Simulation summary

We ran DFT (r2SCAN) on substitutional Pt on the Ti site at the C49-TiSi₂(010)/Si₀.₅Ge₀.₅(001) interface (2D concentration of 0.81×10¹⁴ atoms per cm²) (remark: another sort of site lies lower; the Fermi level reaches a band edge; an idealized interface; this method failed its lab check) and found that its shift of the electron barrier (doped less clean) is 0.10 eV.